Calculations on cubic SrTcO₃ with PBEsol+DMFT at 600 K, paramagnetic yield an instantaneous local moment by DMFT of 2.73 μB, a lasting local moment by DMFT of 2.46 μB and a paramagnet's gap by DMFT of 0.8 eV.